DFT results

| Crystal | Space group | Case | Theory | Result | experiment |
|---|---|---|---|---|---|
| K3Sm2HoO6 | C2/m | - | DFT (r2SCAN) | number of 3p electrons per potassium atom in filled states 6.0; centre of gravity of the occupied K 3p states with respect to the top of the valence band -12.19 eV; number of 5d electrons per samarium atom in filled states 1.3; centre of gravity of the occupied Sm 5d states with respect to the top of the valence band -1.56 eV; number of 5d electrons per holmium atom in filled states 1.2; centre of gravity of the occupied Ho 5d states with respect to the top of the valence band -1.52 eV | - |
| YPt5Ge2 | Immm | - | DFT (r2SCAN) | atomic volume 17.2 A^3/atom | - |
| Tl2SbCl3F2 | P-1 | - | r2SCAN+rVV10 | number of 5p electrons per antimony atom in filled states 1.4; centre of gravity of the occupied Sb 5p states with respect to the top of the valence band -4.59 eV; number of 3p electrons per chlorine atom in filled states 5.4; centre of gravity of the occupied Cl 3p states with respect to the top of the valence band -2.37 eV; number of 2p electrons per fluorine atom in filled states 5.6; centre of gravity of the occupied F 2p states with respect to the top of the valence band -4.71 eV | - |
| Ba3(BO3)2 | Pnnm | - | r2SCAN shifted to the HSE06 gap | n∞ 1.71; ε∞ 2.93; optical constant n at 589 nm 1.73; Δn(λ → ∞) 0.019; birefringence at 589 nm 0.021; Vd 49 | Ba3(BO3)2 (phase not stated): refractive index 1.768 (at 589 nm, greatest principal value) |
| UNi4P2 | P42/mnm | - | DFT (r2SCAN) | second-order elastic constant C11 242 GPa; second-order elastic constant C12 159 GPa; second-order elastic constant C13 146 GPa; second-order elastic constant C33 307 GPa; second-order elastic constant C44 87.0 GPa; second-order elastic constant C66 93.1 GPa | - |
| Rb2KNp2O7 | P-1 | - | r2SCAN+U | mean atoms-in-molecules (AIM) basin volume for Rb 25.9 Å3; mean atoms-in-molecules (AIM) basin volume for K 18.2 Å3; mean atoms-in-molecules (AIM) basin volume for Np 14.6 Å3; mean atoms-in-molecules (AIM) basin volume for O 15.7 Å3 | - |
| Gd5Sb3 | P63/mcm | 121Sb Mössbauer spectrum | r2SCAN+rVV10 | chemical isomer shift of antimony with respect to InSb 1.62 mm/s; nuclear quadrupole coupling constant of antimony -2.86 mm/s; electric field gradient Vzz at Sb 6.51 ×10²¹ V/m²; antimony electric field gradient (EFG) asymmetry parameter 0.33 | - |
| Tl2SeCl2F4 | I4/mmm | - | DFT (r2SCAN) | dNN(Se–F) 1.93 Å; dNN(Se–Cl) 2.45 Å; dNN(Tl–F) 3.19 Å | - |
| V2CrRh | P4/mmm | - | DFT (r2SCAN) | absolute value of eQV_zz/h at the chromium nucleus 7.98 MHz; highest NQR transition frequency for Cr 3.99 MHz; electric field gradient Vzz at Rh -3.49 ×10²¹ V/m²; rhodium electric field gradient (EFG) asymmetry parameter 0.00 | - |
| C4H10ClNO3 | P21 | - | r2SCAN+rVV10 | absolute value of eQV_zz/h at the chlorine nucleus 2.21 MHz; highest NQR transition frequency for Cl 1.12 MHz | - |
| MnVF6 | P-1 | - | r2SCAN+U | formation energy -3.02 eV atom⁻¹ | - |
| Y3Ru2Rh | P4/mmm | - | DFT (r2SCAN) | atomic volume 19.6 A^3/atom | - |